## VAl2Mo2C5 [R3m]
DFT-PBEsol results
density of states within about 0.2 eV of the Fermi level: 0.402 states/eV per atom